Calculated properties

At the DFT-PBE level, RbAu3S2 in C2/m, no. 12 (remark: doubtful) shows a harmonic average of the effective mass of holes over crystal directions of 1.521 m₀.
According to DFT-PBEsol, rock-salt AgCl in Fm-3m has a crystal density of 5.896 g/cc, an avg. NN distance rNN of 2.723 angstrom, a cell parameter a of 5.445 angstrom and a mean Ag-site bond distance (CN = 6) of 2.723 angstrom. In experiments on it, the density is 5.56 g/cm³ (single crystal, 293 K) and a = 5.547 Å (sodium chloride structure).
At the CHGNet 0.3.0 (machine-learned potential) level, ordered Mg0.25Cd0.75MnO2 in P3m1, no. 156 (remark: not the ground state; without LO-TO splitting) shows a top zone-centre optical mode of 407 1/cm.
At the PET-OMat-S (machine-learned potential) level, Fe2CoPd2 in I4mm, no. 107 shows a single-crystal elastic constant C44 of 93.83 GPa.
According to DFT (LDA), ordered Zn2Sn0.5Si0.5O4 in I-4, no. 82 (on the lattice of Zn4GeSiO8) has a harmonic average of the effective mass of holes over crystal directions of 2.390 m₀.
According to DFT (LDA), GaAl2PAs2 in P3m1, no. 156 (-1.5% uniaxial strain along [0001]) has a harmonic average of the effective mass of holes over crystal directions of 0.174 m₀.
At the DFT-PBE level, Pb2LaNbO6 in C2/m, no. 12 (-0.5% biaxial strain in the (010) plane) (remark: doubtful) shows a harmonic average of the effective mass of holes over crystal directions of 0.882 m₀.
According to DFT-PBEsol, ordered CuIn0.5Ga0.5O2 in P-3m1, no. 164 (+1.2% uniaxial strain along [1-100]) has a V/N of 12.4 Å³/atom.
According to rigid-ion Morse (force field), ordered Ge0.25Si0.75O2 in Immm, no. 71 (+1.5% biaxial strain in the (010) plane) has a V/N of 8.8 Å³/atom.
According to r2SCAN+D3(BJ), Li2Ag4O3 in P-3m1, no. 164 (remark: doubtful: it includes the strain energy of another functional's geometry) has a heat of formation of -0.59 eV atom⁻¹.
At the revPBE level, ordered InP0.5As0.5 in P-4m2, no. 115 (remark: without LO-TO splitting) shows a top zone-centre optical mode of 276 1/cm.
According to DFT (LDA), ordered Sr0.5Ca0.5HfO3 in P4/mmm, no. 123 has a V/N of 13.1 Å³/atom.